Computed values

With PBEsol, we obtain for Fe2GaTe (space group P63/mmc, No. 194) a calculated electronic band gap of 0.00 eV.

Calculations on Cu3VTe4 (space group P-42m, No. 111) with HSE06 yield a calculated electronic band gap of 0.44 eV.

With HSEsol, we obtain for CsAuTe (space group Pmma, No. 51) a calculated electronic band gap of 1.71 eV.

Calculations on SiO2 (space group I222, No. 23) with HSE06 yield a calculated electronic band gap of 7.54 eV. When SiO2 (quartz, P3121) is measured, the band gap is 9.0 eV (approximate).

With HSE06, we obtain for Na2Ba3HgPo2Te2 (space group R-3m, No. 166) a calculated electronic band gap of 1.79 eV.

With r2SCAN, we obtain for Hf3Au2N2 (space group R-3m, No. 166) a calculated electronic band gap of 0.00 eV.

Calculations on PbCr2Sn3O8(PO4)4 (space group P1, No. 1) with HSE06 yield a calculated electronic band gap of 3.57 eV.

Calculations on PrOI (space group P4/nmm, No. 129) with HSE06 (remark: 4f levels left out) yield a calculated electronic band gap of 4.71 eV.

Calculations on Li2Cr2O7 (space group P21/c) with r2SCAN+rVV10 yield a calculated electronic band gap of 2.73 eV.

With HSE06, we obtain for GdAg8CuHg14Ga8S32 (space group P1) a calculated electronic band gap of 1.27 eV.

With DD-r2SCANH with spin-orbit coupling, we obtain for CdBeTe2 (space group I-42d, No. 122) a calculated electronic band gap of 2.74 eV.

Calculations on Cu2Hg2Be3SiTe8 (space group C2) with r2SCAN yield a calculated electronic band gap of 0.22 eV.

Calculations on Mg3ZnO4 (space group Cm) with evGW0 yield a calculated electronic band gap of 5.84 eV.

With HSE06, we obtain for CaMgW2O8 (space group C2/m, No. 12) a calculated electronic band gap of 6.56 eV.

With r2SCAN, we obtain for BaNiSnSe2S2 (space group P4/nbm, No. 125) a calculated electronic band gap of 1.09 eV.

With r2SCAN, we obtain for Ti10Ge3Si3 (space group P-62m) a calculated electronic band gap of 0.00 eV.

Calculations on Sr12BiTa7O32 (space group P1, No. 1) with G0W0 with spin-orbit coupling yield a calculated electronic band gap of 4.33 eV.

Calculations on LuPaO4 (space group I41/amd) with r2SCAN yield a calculated electronic band gap of 2.87 eV.

Calculations on AgZr7S14 (space group P-3, No. 147) with r2SCAN+rVV10 yield a calculated electronic band gap of 0.00 eV.

Calculations on ZnBeO2 (space group Pna21, No. 33) with HSE06 yield a calculated electronic band gap of 4.79 eV.

With r2SCAN+rVV10, we obtain for Ba2CaH6 (space group Pnma) a calculated electronic band gap of 3.01 eV.

With r2SCAN, we obtain for Li4MgGa2SnO8 (space group P43212, No. 96) a calculated electronic band gap of 4.46 eV.

Calculations on Ba4Sc2Hf2O11 (space group I4/mmm) with HSE06 yield a calculated electronic band gap of 3.51 eV.

With HSE06, we obtain for Cs2P2S6 (space group Immm, No. 71) a calculated electronic band gap of 2.98 eV.